{"compound": "amorphous Si47Na28B25 oxide", "method": "r2SCAN+rVV10", "remark": "a learned potential made the glass", "average Born effective charge of B [e]": 2.07, "average Born effective charge of Na [e]": 1.07, "average Born effective charge of O [e]": -1.57, "average Born effective charge of Si [e]": 3.11}
{"compound": "non-crystalline Pb7.2O62.3Bi3.7Al8.3Si18.6", "method": "r2SCAN+rVV10", "remark": "a learned potential made the glass", "average Born effective charge of Al [e]": 2.72, "average Born effective charge of Bi [e]": 3.64, "average Born effective charge of O [e]": -1.89, "average Born effective charge of Pb [e]": 2.85, "average Born effective charge of Si [e]": 3.28}